[B3PW91] rhombohedral CuGaSi2O6 (R3): theoretical minimum direct band gap = 2.882 eV